compound & case & functional & remark & ¹⁷O quadrupolar coupling constant C_Q [MHz] \\
\hline
amorphous oxide with a metal composition of In:Ga:Zn = 5:1:3 & O atom (bonded to 3 In and 1 Zn; 3.40 Å from the defect) at an O vacancy (charge +2; the missing O was bonded to 2 In and 2 Zn; nearest metals Zn at 1.8 Å, Zn at 2.0 Å, In at 2.4 Å, In at 2.4 Å and Ga at 3.1 Å) & HSE06 on r²SCAN geometries & such values missed their lab check; a learned potential made the glass; includes a lasting rearrangement of the glass & 3.24 \\